Computed values

## La5AlSi2O13(11-1) surface (Pm)
r2SCAN results
surface energy σ: 1.18 J/m2